WC-type MoN (11$\bar{2}$0) surface, 5.7 Å thick layer
functional: MACE-MPA-0 (machine-learned potential)
γ$_{surf}$: 1.95 J m⁻²